Computed values

Crystal	Space group	Case	Functional	Result
(010) GaAl₄P₄As surface	Cm	t_film = 7.8 Å	TM	ionization energy 5.66 eV
(100) Sr₂CdPAs surface	Cmc2₁	t_film = 8.7 Å	DFT-PBEsol	surface energy 0.95 J/m²
HRhS2	Pmn21	sheet, 2 layers	r2SCAN+D3(BJ)	electron affinity 4.90 eV
Co4Pt2Cu	R-3m	(11-20) surface, 3.9 Å film	DFT (r2SCAN)	computed band gap 0.00 eV
Nb4InGaB2	P-6m2	Zn substituting for Ga, 1 in 4	DFT (r2SCAN)	density of states within about 0.4 eV of the Fermi level 0.313 states/eV per atom
Ga₃Al₂P₃Sb₂	Cm	As_P (site 2 of 2), 1/9 substitution	DD-RSH-CAM	computed widest gap near the Fermi level 0.999 eV; computed gap between filled and empty levels 0.999 eV
In3Al2PAs4	Imm2	(100) surface, 8.3 Å film	N12-SX	computed smallest direct gap 2.012 eV
LaCoIn₅	P4/mmm	Zr_La, 1/4 substitution	OFR2	density of states within about 0.4 eV of the Fermi level 0.467 states/eV per atom
YWN3	Pm	P substituting for N (site 2 of 3), 1 in 21	r2SCAN+D3(BJ)-ATM+SOC	computed widest gap near the Fermi level 1.035 eV; computed gap between filled and empty levels 1.035 eV
KNaPtTe₂	Cmc2₁	Sb_Te (7-fold site), 1/12 substitution	DFT (r2SCAN)	lattice constant a 3.996 Å; lattice constant b 12.26 Å; lattice constant c 12.39 Å; mean distance from the doped site to its 2 nearest neighbours 2.605 Å; change in volume per atom 0.195 %
CaH₂PbO₂Br₂	Cm	-	DFT (r2SCAN)	formation energy -1.72 eV per atom
Al₅In₃Sb₄As₄	Cm	-	hybrid DFT (HSE06)	density 4.577 g/cm³; mean distance to the nearest neighbour 2.550 Å; lattice constant a 14.88 Å; lattice constant b 8.630 Å; lattice constant c 8.711 Å; β of the conventional cell 124.8 °
PrAgSb₂	P4/nmm	-	PET-OMat-S (machine-learned potential)	volume 26.2 Å³ per atom
(110) TiCoNiZn surface	F4̄3m	t_film = 6.1 Å	DFT (r2SCAN)	mean distance to the nearest neighbour 2.417 Å; distance between the film's outermost nuclei 4.393 Å; shortest distance between two atoms 2.337 Å
MoVS₃Te	P3m1	I_Te (next to 3 Mo), I doping level: 16.7%	r2SCAN+rVV10	density of states within about 0.4 eV of the Fermi level 0.318 states/eV per atom; spin polarisation near the Fermi level -13.66 %; net spin moment of the cell 5.749 μB; largest spin moment on one atom 1.195 μB
γ′-TaCo₃	-	-	optB86b-vdW	density of states within about 0.4 eV of the Fermi level 1.091 states/eV per atom